tetragonal Ni4Fe3Si (I4/mmm) by PET-OMat-S (machine-learned potential) (remark: without LO-TO splitting) => top optical phonon 320 cm⁻¹
vacancy-ordered double perovskite cesium hexabromostannate(IV) by PBEsol (remark: without LO-TO splitting) => top optical phonon 206 cm⁻¹ [observed: highest zone-centre phonon = 222 cm⁻¹ (298 K, nu3 (t1u) mode)]
Au12Bi3Sb (Fmm2) by SevenNet-l3i5 (machine-learned potential) (remark: doubtful: it relaxed to a cell whose proportions differ from the given one's by over 8%; without LO-TO splitting) => top optical phonon 138 cm⁻¹
cubic CuCo2Ta (Fm-3m) by PBEsol (remark: without LO-TO splitting) => top optical phonon 252 cm⁻¹
orthorhombic Au3Co3Mn2 (Pmmm) by PBEsol (remark: without LO-TO splitting) => top optical phonon 242 cm⁻¹
orthorhombic CoTi5 (Cmmm) by PET-OMat-S (machine-learned potential) (remark: without LO-TO splitting) => top optical phonon 265 cm⁻¹
Li2AgAsI6 (R-3) by PBEsol (remark: without LO-TO splitting) => top optical phonon 246 cm⁻¹
Pb2SnTi3O9 (Cmmm) by MACE-MPA-0 (machine-learned potential) (remark: without LO-TO splitting) => top optical phonon 719 cm⁻¹
cubic Co4ReY (F-43m) by MACE-MPA-0 (machine-learned potential) (remark: without LO-TO splitting) => top optical phonon 263 cm⁻¹
rhombohedral In2Cu2Pd (R-3m) by PBEsol (remark: without LO-TO splitting) => top optical phonon 181 cm⁻¹
rhombohedral ScRbTe2 (R-3m) by r2SCAN (remark: without LO-TO splitting) => top optical phonon 234 cm⁻¹
trigonal Pb6GeSi5 (P3m1) by PET-MAD-S 1.6 (machine-learned potential) (remark: without LO-TO splitting) => top optical phonon 443 cm⁻¹
orthorhombic CaSiOSe2 (P212121) by PBEsol (remark: without LO-TO splitting) => top optical phonon 916 cm⁻¹
tetragonal Ga2Ni5Mn (I4/mmm) by MACE-MPA-0 (machine-learned potential) (remark: not the ground state; without LO-TO splitting) => top optical phonon 245 cm⁻¹
rhombohedral AlGa7N2Sb6 (R3m) by PET-MAD-S 1.6 (machine-learned potential) (remark: without LO-TO splitting) => top optical phonon 731 cm⁻¹
trigonal Mg3Al3Si2TaO14 (P321) by MACE-MPA-0 (machine-learned potential) (remark: without LO-TO splitting) => top optical phonon 983 cm⁻¹
monoclinic In8Sb2AsP3 (Pm) by PET-MAD-S 1.6 (machine-learned potential) (remark: without LO-TO splitting) => top optical phonon 239 cm⁻¹
Hf3PtS8 (P-3m1) by PET-MAD-S 1.6+D3(BJ) (machine-learned potential) (remark: without LO-TO splitting) => top optical phonon 338 cm⁻¹
tetragonal Sn2Pb2SSe3 (P4mm) by r2SCAN (remark: without LO-TO splitting) => top optical phonon 195 cm⁻¹
trigonal Pt2S3Te (P3m1) by rVV10 (remark: without LO-TO splitting) => top optical phonon 304 cm⁻¹
vanadium(IV) sulfide (VS2), two-dimensional structure, lattice fixed to that of TaS2 by PBEsol (remark: without LO-TO splitting) => top optical phonon 370 cm⁻¹
cubic perovskite YbKF3 (Pm-3m) by PBEsol (remark: without LO-TO splitting) => top optical phonon 413 cm⁻¹
orthorhombic GaZn3Zr2 (Fmmm) by MACE-MPA-0 (machine-learned potential) (remark: without LO-TO splitting) => top optical phonon 241 cm⁻¹
cubic In4AgCu3Hf4Mg4 (P-43m) by PET-MAD-S 1.6 (machine-learned potential) (remark: without LO-TO splitting) => top optical phonon 270 cm⁻¹
ZnCd4Se2Te3 (Cm) by Stillinger-Weber (force field) (remark: without LO-TO splitting) => top optical phonon 292 cm⁻¹
tetragonal AlY4P5 (I4/m) by PET-OMAD-S (machine-learned potential) (remark: without LO-TO splitting) => top optical phonon 318 cm⁻¹
M'-yttrium orthotantalate by PBEsol (remark: without LO-TO splitting) => top optical phonon 803 cm⁻¹ [observed: highest zone-centre phonon = 818 cm⁻¹ (M' (modified monoclinic), powder, Raman-active modes only, Raman spectroscopy)]
monoclinic AuSrSe2 (C2/m) by MACE-MPA-0 (machine-learned potential) (remark: doubtful: the cells may differ in a second way, such as a distortion that only some of them made, so their differences needn't come from the stated change; without LO-TO splitting) => top optical phonon 186 cm⁻¹
triclinic C16H30Si2 (P-1), under 1 GPa pressure by r2SCAN+D3(BJ) (remark: without LO-TO splitting) => top optical phonon 3142 cm⁻¹
rhombohedral CoCaF6 (R-3m) by PET-OMat-S (machine-learned potential) (remark: without LO-TO splitting) => top optical phonon 596 cm⁻¹
cubic Mn6Hf2B (Fm-3m) by PET-OMat-S (machine-learned potential) (remark: without LO-TO splitting) => top optical phonon 579 cm⁻¹
tetragonal SbSeO (I4/mmm) by MACE-MPA-0 (machine-learned potential) (remark: without LO-TO splitting) => top optical phonon 340 cm⁻¹